DFT results

When MoS2 grown at 650 °C (anion share 0.3) with Nb at a doping level of 10^20.7 cm⁻³ is calculated with VASP (PBEsol), the log₁₀ of the valence-band hole concentration in cm⁻³ is 20.70, the acceptor energy level is 0.0980 eV and the supersaturation Δμ is 0.253 eV.

When GaSb grown at 600 °C (anion share 0.5) with Zn at a doping level of 10^18.77 cm⁻³ is calculated with our DFT code (r2SCAN), the log₁₀ of the valence-band hole concentration in cm⁻³ is 18.86, the log10 of the solid solubility limit in atoms/cm³ is 20.66 and the supersaturation Δμ is -0.823 eV.